Calculated properties

## WMoS4 (space group Cmm2), sheet, 3 layers
DFT (LDA) results
electron affinity χ: 4.42 eV

## CaO₄Cl₂, ultrathin sheet
DFT-PBEsol results
electron affinity χ: 1.96 eV

## Ge₂ZrF₈ (space group C2/m), ultrathin sheet, 3 layers
DFT (LDA) results
electron affinity χ: 2.96 eV

## KCsO (001) (space group C2/m), 6.8 Å film
GAM results
electron affinity χ: 1.72 eV

## CaLaAgSe3 (space group P21/m), (001) surface, 17.9 Å film
OFR2 results
electron affinity χ: 3.81 eV

## celestine (strontium sulfate) (space group Pnma), (001)-oriented surface, 3.4 Å film
DFT (r2SCAN) results
electron affinity χ: 1.75 eV

## Al₂InP₂As (10-10) (space group P6₃mc), 3.5 Å film
DFT-PBEsol results
electron affinity χ: 3.28 eV

## cobalt(III) selenide (0001) (space group R-3c), 10.3 Å film
hybrid DFT (HSE06) results
remark: doubtful
electron affinity χ: 4.41 eV

## Al₂Ga₂N₃P (11-20) (space group R3m), 4.9 Å film
DFT (r2SCAN) results
electron affinity χ: 3.88 eV

## vanadium diselenide (space group Cmce), ultrathin sheet, 2 layers
HSE06+D3(BJ) results
remark: doubtful
electron affinity χ: 5.35 eV

## AlAuS₂ (101) (space group P4₂/m), 16.7 Å film
WC results
electron affinity χ: 3.34 eV

## BaAlSnH, (11-20) film, about 11 Å thick (on the ordered crystal's own axes), with F for the outermost H
hybrid DFT (HSE06) results
electron affinity χ: 3.25 eV

## Rb₅H₃Cl₂ (100) (space group C2/m), 12.5 Å film
r²SCAN+D3(BJ)-ATM+SOC results
electron affinity χ: 0.81 eV

## HgCd₂S₃ (010) (space group Cmc2₁), 3.6 Å film
hybrid DFT (HSE06) results
electron affinity χ: 3.60 eV

## Sn₂MnO₂Cl₂ (space group C2/m), ultrathin sheet, 2 layers
rVV10 results
remark: not the ground state
electron affinity χ: 3.88 eV

## UNI (space group P4/nmm), ultrathin sheet, 1 layer
LDA+U results
electron affinity χ: 4.17 eV

## magnesium cyanamide, (11-20) thin film, about 8 Å thick
hybrid DFT (HSE06) results
electron affinity χ: 1.51 eV

## Sr2OsH6 (space group Fm-3m), (110) surface, 5.3 Å film
BLYP results
electron affinity χ: 1.63 eV

## gallium tantalate (110) (space group C2/m), 7.2 Å film
MS-PBEl results
electron affinity χ: 2.94 eV

## SnSSe (space group F-43m), (110) surface, 9.4 Å film
hybrid DFT (HSE06) results
electron affinity χ: 4.78 eV

## CdTlSbBr₆ (11-20) (space group P312), 14.3 Å film
HLE16 results
electron affinity χ: 4.91 eV

## MnK₂Cl₄Br₂ (101) (space group I4/mmm), 22.6 Å film
DFT-PBEsol results
electron affinity χ: 5.41 eV

## LiIO3 (space group P63), (10-10) surface, 14.0 Å film
vdW-DF-C09 results
electron affinity χ: 2.91 eV

## Cd₃Se₂Te (010) (space group Cc), 11.4 Å film
HISS results
electron affinity χ: 4.06 eV

## Al₂GaP₂Sb (100) (space group I-4m2), 10.0 Å film
WC results
electron affinity χ: 4.48 eV

## ordered Rb₀.₂Na₀.₈I (010) (space group C2/m), 9.3 Å film
HSE03 results
electron affinity χ: 2.08 eV

## SnPb₄Te₅ (100) (space group Immm), 4.5 Å film
DFT (r2SCAN) results
electron affinity χ: 3.51 eV

## gallium vanadate (110) (space group Cmcm), 4.6 Å film
vdW-DF-C09 results
electron affinity χ: 6.05 eV

## lead metastannate (11-20) (space group R-3c), 5.8 Å film
HISS results
electron affinity χ: 1.34 eV

## CsAsH₂ (010) (space group Cm), 11.9 Å film
WC results
electron affinity χ: 1.36 eV

## EuAgSeF (space group P4/nmm), (100) surface, 10.2 Å film
hybrid DFT (HSE06) results
remark: doubtful
electron affinity χ: 2.82 eV

## SrO₄Cl₂ (space group Ccce), ultrathin sheet, 1 layer
PBEsol+D3 results
electron affinity χ: 2.25 eV